{"formula": "CdZnSiGeO₆", "sg": "R3", "xc": "GGA-PBE", "remark": "doubtful: it includes the strain energy of another functional's geometry", "formation energy [eV/atom]": -1.73}